spinel CdAl2S4: theory against experiment

Lattice constant a. In the lab it is 10.24 Å (spinel, high-pressure phase made at 4.5 GPa and 400 C). Calculations give 10.3 Å with DFT (r2SCAN), 10.17 Å with DFT (LDA), 10.37 Å with DFT-PBE and 10.25 Å with DFT-PBEsol.

Density. In the lab it is 3.65 g/cm³ (spinel, high-pressure phase, made at 4.5 GPa and 400 C, X-ray density). Calculations give 3.62 g/cm³ with r2SCAN+rVV10, 3.709 g/cm³ with DFT (LDA), 3.68 g/cm³ with HSEsol, 3.631 g/cm³ with DFT-PBEsol, 3.58 g/cm³ with DFT (r2SCAN), 3.6 g/cm³ with r2SCANh, 3.511 g/cm³ with DFT-PBE and 3.59 g/cm³ with hybrid DFT (HSE06).